Computed values

- VTiO₄ (I-4m2): PET-OMat-S (machine-learned potential) E − E(P2) -67.46 meV per atom